Computed values

Task: estimate the HSE result for Hf-on-Zn substitutional defect near the amorphous HfO₂/amorphous InGaZn₄O₇ heterointerface (7.0 Å from interface 1 in a-InGaZn₄O₇, coordinated by 4 O) (remark: one site in one model).
Answer: net spin magnetic moment in charge state +2 0.00 μB, nearest-neighbour distance of the Hf atom (Hf–O), q = +2 2.037 Å and intrinsic atomic orbital charge, Hf atom, q = +2 1.61 e

Q: What does HSE give for N on O's site near the interface of SiO2 on the polar faces of 4H-SiC (0.9 Å into the amorphous SiO2 from interface 1, the Si face, (0001), of 4H-SiC against SiO2, at a site bonded to 2 Si) (remark: one site in one model; its rebonding leaves an atom further out short of a bond)?
A: The net spin magnetic moment in charge state +2 is 1 μB, the nearest-neighbour distance of the N atom (N–C), q = +2 is 1.429 Å, the intrinsic atomic orbital charge, N atom, q = +2 is -0.56 e and the largest atomic Hirshfeld spin population, on N, charge state +2 is 0.42 μB.

Task: estimate the HSE result for a Si dangling bond (backed by two O and one Si) with Sb in place of the Si near the interface of SiO2 on Si(001) (model 2) (0.9 Å into the amorphous SiO2 from interface 1) (remark: one site in one model).
Answer: net spin magnetic moment in charge state 0 0.00 μB, nearest-neighbour distance of the Sb atom (Sb–O), q = 0 1.966 Å and intrinsic atomic orbital charge, Sb atom, q = 0 1.13 e

Q: What does HSE give for O_i point defect near the interface of a-Al₂O₃ on a-SiO₂ (3.4 Å deep in a-Al₂O₃ from interface 1, 1 O + 1 Si bonded in charge state +1, 2 Si bonded in charge state -2) (remark: one site in one model; its depth differs with its charge)?
A: The net spin magnetic moment in charge state +1 is 1 μB, the minimum bond length at the O atom (O–O bond), charge state +1 is 1.310 Å, the intrinsic atomic orbital charge, O atom, q = +1 is -0.25 e and the largest atomic Hirshfeld spin population, on O, charge state +1 is 0.56 μB.

Task: estimate the HSE result for a single O vacancy in the near-interface region of an amorphous SiO₂/(010)-oriented β-Ga₂O₃ structure (site 3.7 Å inside β-Ga₂O₃, measured from interface 1, coordinated by 3 Ga) (remark: one site in one model).
Answer: net spin magnetic moment in charge state 0 0.00 μB and shortest distance between Ga atoms on opposite sides of the vacancy, charge state 0 2.58 Å

Task: estimate the HSE result for V_Si near the Si₂N₂O/Si(001) interface (Δz = 5.2 Å into Si from interface 1, site with coordination 4 (all Si)) (remark: one site in one model).
Answer: net spin magnetic moment in charge state +1 1 μB, shortest distance between Si atoms on opposite sides of the vacancy, charge state +1 2.72 Å and largest atomic Hirshfeld spin population, on Si, charge state +1 0.42 μB

Task: estimate the HSE result for a near-interface V_P at the HfO₂/InP(001) interface, In-terminated (2.0 Å into the InP from interface 2, the lower cation-terminated (001) face of InP against HfO2, at a site bonded to 4 In) (remark: one site in one model).
Answer: net spin magnetic moment in charge state +2 1 μB, shortest distance between In atoms on opposite sides of the vacancy, charge state +2 3.78 Å and largest atomic Hirshfeld spin population, on In, charge state +2 0.24 μB

Task: estimate the HSE result for near-interfacial C-site Si in the Al₂O₃/4H-SiC(0001) system (3.2 Å into 4H-SiC from interface 2 (C face, (0001̄), 4H-SiC/Al₂O₃), site bonded to 4 Si) (remark: one site in one model).
Answer: net spin magnetic moment in charge state -1 1 μB, nearest-neighbour distance of the Si atom (Si–C), q = -1 1.920 Å, intrinsic atomic orbital charge, Si atom, q = -1 0.06 e and largest atomic Hirshfeld spin population, on Si, charge state -1 0.35 μB

Task: estimate the HSE result for N-on-O substitutional defect near the amorphous HfO₂/amorphous SiO₂ heterointerface (a-HfO₂ side, 0.7 Å from interface 1, local coordination 1 Hf + 1 Si) (remark: one site in one model).
Answer: net spin magnetic moment in charge state +3 0.00 μB, nearest-neighbour distance of the N atom (N–O), q = +3 1.211 Å and intrinsic atomic orbital charge, N atom, q = +3 -0.08 e

Task: estimate the HSE result for an O dangling bond (backed by one Si) with added H near the interface of SiO2 on Si0.5Ge0.5(001) strained to Si (5.5 Å into the amorphous SiO2 from interface 1) (remark: one site in one model).
Answer: net spin magnetic moment in charge state 0 0.00 μB

Q: What does r²SCAN+rVV10 give for one Br atom on free-standing graphene with a Stone-Wales defect (at the transition state for passing through) (remark: bonds of the sheet break open)?
A: The total magnetization is 1 μB.

Q: What does HSE give for a Si dangling bond (backed by two Si and one Ge, a centre of the Pb family) with added S near the interface of SiO₂ on Si₀.₇₅Ge₀.₂₅(001) pseudomorphic to Si (Si₀.₇₅Ge₀.₂₅ side of interface 1, d = 0.9 Å) (remark: one site in one model)?
A: The net spin magnetic moment in charge state 0 is 1 μB, the nearest-neighbour distance of the S atom (S–Si), q = 0 is 2.033 Å, the intrinsic atomic orbital charge, S atom, q = 0 is -0.36 e and the largest atomic Hirshfeld spin population, on S, charge state 0 is 0.46 μB.

Task: estimate the HSE result for an Al vacancy near the interface of pseudomorphic Al0.5Ga0.5N on GaN(0001) (1.0 Å into the Al0.5Ga0.5N from interface 2, the N face, (000-1), of GaN against Al0.5Ga0.5N, at a site bonded to 4 N) (remark: one site in one model).
Answer: net spin magnetic moment in charge state -3 0.00 μB and shortest distance between N atoms on opposite sides of the vacancy, charge state -3 3.54 Å

Q: What does HSE give for V_N + O near the Si₃N₄/Si(001) interface (2.1 Å from interface 1 on the amorphous Si₃N₄ side) (remark: one site in one model)?
A: The net spin magnetic moment in charge state 0 is 1 μB, the nearest-neighbour distance of the O atom (O–Si), q = 0 is 1.636 Å, the intrinsic atomic orbital charge, O atom, q = 0 is -0.89 e and the largest atomic Hirshfeld spin population, on Si, charge state 0 is 0.50 μB.

Q: What does HSE give for a •As≡Ga3 dangling bond with an added H, near the interface of HfO₂ on GaAs(110) (1.1-Å depth in GaAs relative to interface 2, where the lower (110) face of GaAs meets HfO₂) (remark: one site in one model; the passivant doesn't stay bonded at the defect; the defect moves or rebonds away from this site; its depth differs with its charge)?
A: The net spin magnetic moment in charge state -1 is 1 μB and the largest atomic Hirshfeld spin population, on As, charge state -1 is 0.63 μB.

Q: What does HSE give for interstitial O near the interface of Hf0.5Zr0.5O2/SiO2 on Si(001) (1.7 Å into the amorphous Hf0.5Zr0.5O2 from interface 2, the first interface of SiO2 with Hf0.5Zr0.5O2, bonded to 1 Si + 1 Zr at charge -2) (remark: one site in one model; the defect moves or rebonds away from this site)?
A: The net spin magnetic moment in charge state -2 is 0.00 μB, the nearest-neighbour distance of the O atom (O–Si), q = -2 is 1.596 Å and the intrinsic atomic orbital charge, O atom, q = -2 is -0.88 e.

Task: estimate the HSE result for H_i point defect near the interface of a-HfO₂ on a-Al₂O₃ (1.9 Å deep in the amorphous Al₂O₃ measured from interface #1, number of bonds: 1 to O for charge +1 e, 2 to Al for charge -1 e) (remark: one site in one model).
Answer: net spin magnetic moment in charge state +1 0.00 μB, nearest-neighbour distance of the H atom (H–O), q = +1 0.997 Å and intrinsic atomic orbital charge, H atom, q = +1 0.39 e

Q: What does HSE give for an Al vacancy near the interface of SiO₂ deposited on the polar faces of Al₀.₂₅Ga₀.₇₅N (0.6 Å into the Al0.25Ga0.75N from interface 1, the metal face, (0001), of Al0.25Ga0.75N against SiO2, at a site bonded to 3 N + 1 O) (remark: one site in one model; the defect moves or rebonds away from this site)?
A: The net spin magnetic moment in charge state +4 is 1 μB, the shortest distance between N atoms on opposite sides of the vacancy, charge state +4 is 1.09 Å and the largest atomic Hirshfeld spin population, on N, charge state +4 is 0.76 μB.

Q: What does HSE give for N vacancy in the vicinity of the a-Si₃N₄/a-Al₂O₃ interface (4.1 Å from interface 2 in a-Si₃N₄, coordinated by 2 Si) (remark: one site in one model)?
A: The net spin magnetic moment in charge state +1 is 0.00 μB and the shortest distance between Si atoms on opposite sides of the vacancy, charge state +1 is 3.14 Å.

Task: estimate the HSE result for interstitial O near the interface of orthorhombic Hf0.5Zr0.5O2(100) on amorphous SiO2 (0.8 Å into the amorphous SiO2 from interface 2, bonded to 1 O + 1 Si at charge +2, bonded to 1 Hf + 2 Si at charge -2) (remark: one site in one model).
Answer: net spin magnetic moment in charge state +1 1 μB, minimum bond length at the O atom (O–O bond), charge state +1 1.301 Å, intrinsic atomic orbital charge, O atom, q = +1 -0.16 e and largest atomic Hirshfeld spin population, on O, charge state +1 0.59 μB

Q: What does r²SCAN+rVV10 give for one H atom on suspended monolayer hexagonal BN with a single B vacancy, its 3 rim atoms substituted with O (permeation TS)?
A: The total magnetization is 1 μB.

Q: What does HSE give for O_i point defect near the interface of a-La₂O₃ on a-SiO₂ (2.7 Å from interface 1 inside amorphous La₂O₃, coordinated by 2 La + 1 O in the 0 charge state and by 3 La + 1 Si in the -2 state) (remark: one site in one model)?
A: The net spin magnetic moment in charge state -1 is 1 μB, the nearest-neighbour distance of the O atom (O–La), q = -1 is 2.575 Å, the intrinsic atomic orbital charge, O atom, q = -1 is -0.50 e and the largest atomic Hirshfeld spin population, on O, charge state -1 is 0.77 μB.

Task: estimate the HSE result for a dangling bond on a Ga atom bonded to three As, with Cl added, near the interface of Al₂O₃ on In₀.₅Ga₀.₅As(110) (1.1 Å from interface 1 into the In₀.₅Ga₀.₅As, whose upper (110) face abuts Al₂O₃) (remark: one site in one model; the passivant also bonds to other atoms).
Answer: net spin magnetic moment in charge state 0 0.00 μB, nearest-neighbour distance of the Cl atom (Cl–Ga), q = 0 2.379 Å and intrinsic atomic orbital charge, Cl atom, q = 0 -0.23 e

Q: What does HSE give for a Ga vacancy containing 3 extra H near the interface of an amorphous SiO₂ film on amorphous InGaZnO₄ (2.6 Å from interface 1 on the amorphous InGaZnO₄ side) (remark: one site in one model; the passivant doesn't stay bonded at the defect)?
A: The net spin magnetic moment in charge state +5 is 1 μB and the largest atomic Hirshfeld spin population, on O, charge state +5 is 0.47 μB.

Q: What does HSE06+D3(BJ) give for interstitial oxygen close to the interface of a-Al₂O₃ on 1L MoS₂ (2.1 Å from interface 1 inside amorphous Al₂O₃, coordinated by 1 Al + 1 O in the +2 charge state and by 2 Al + 1 H in the -2 state) (remark: one site in one model; its depth differs with its charge)?
A: The net spin magnetic moment in charge state +1 is 1 μB, the minimum bond length at the O atom (O–O bond), charge state +1 is 1.336 Å, the intrinsic atomic orbital charge, O atom, q = +1 is -0.09 e and the largest atomic Hirshfeld spin population, on O, charge state +1 is 0.70 μB.

Q: What does HSE give for N on O's site with added H near the interface of amorphous Al2O3 on β-Ga2O3(-201) (depth 3.3 Å in β-Ga₂O₃ (from interface 1)) (remark: one site in one model; the passivant doesn't stay bonded at the defect)?
A: The net spin magnetic moment in charge state +3 is 1 μB and the largest atomic Hirshfeld spin population, on N, charge state +3 is 0.61 μB.

Task: estimate the HSE result for a Si dangling bond (backed by two Si and one O) with As in place of the Si near the interface of Al2O3 on Si(001) (0.6 Å into the Si from interface 2, the lower (001) face of Si against Al2O3) (remark: one site in one model).
Answer: net spin magnetic moment in charge state 0 0.00 μB, nearest-neighbour distance of the As atom (As–O), q = 0 2.026 Å and intrinsic atomic orbital charge, As atom, q = 0 0.31 e

Task: estimate the HSE result for an O vacancy near the interface of HfO2/SiO2 on Si(001) (2.8 Å into the amorphous HfO2 from interface 3, the second interface of SiO2 with HfO2, at a site bonded to 4 Hf) (remark: one site in one model).
Answer: net spin magnetic moment in charge state 0 0.00 μB and shortest distance between Hf atoms on opposite sides of the vacancy, charge state 0 3.21 Å

Task: estimate the RPBE-D3(0) on r²SCAN+rVV10 geometries result for one F atom on free-standing graphene with a six-atom hole (one ring) whose 6 rim atoms are replaced by O (at the transition state for passing through) (remark: an electronic state is unsure; the spin state depends on the k-mesh).
Answer: total magnetization 0.54 μB

Task: estimate the HSE result for N on O's site near the interface of amorphous HfO2 on amorphous InGa3Zn2O8 (1.1 Å into the amorphous HfO2 from interface 1, at a site bonded to 3 Hf) (remark: one site in one model).
Answer: net spin magnetic moment in charge state +4 1 μB, nearest-neighbour distance of the N atom (N–O), q = +4 1.265 Å, intrinsic atomic orbital charge, N atom, q = +4 0.12 e and largest atomic Hirshfeld spin population, on N, charge state +4 0.49 μB

Q: What does HSE give for substrate-free 1L 1T-PtS₂ containing an intralayer H interstitial (remark: the same atoms are lower as another defect; such sites, shapes and spins missed their lab check)?
A: The total spin magnetization for charge state +1 is 2 μB, the d(H–S) to the nearest neighbour at q = +1 is 1.35 Å, the net atomic charge of H from Bader analysis, charge state +1 is 0.04 e, the total spin magnetization for charge state 0 is 1 μB, the d(H–S) to the nearest neighbour at q = 0 is 1.36 Å and the net atomic charge of H from Bader analysis, charge state 0 is 0.08 e.

Task: estimate the HSE result for the oxygen-vacancy–nitrogen complex near the interface of o-Hf₀.₅Zr₀.₅O₂(100) grown on a-Al₂O₃ (0.0 Å from interface 1 on the amorphous Al₂O₃ side) (remark: one site in one model).
Answer: net spin magnetic moment in charge state 0 1 μB, nearest-neighbour distance of the N atom (N–Al), q = 0 2.040 Å, intrinsic atomic orbital charge, N atom, q = 0 -0.72 e and largest atomic Hirshfeld spin population, on N, charge state 0 0.70 μB